First-principles data

Compound; Symmetry; Method; Strain ε of the best symmetry-retaining coincidence lattice with GaN(0001) [%]; Minimal coincident interface area (MCIA) with GaN(0001) at 2% tolerance [Å²]; Lattice mismatch strain with GaN(0001) for the best simple match that retains symmetry [%]; Epitaxial strain on GaN(0001) (best simple match) [%]
hexagonal ScAlCO; #186; DFT (r2SCAN); 1.9; 9; 1.89; 1.9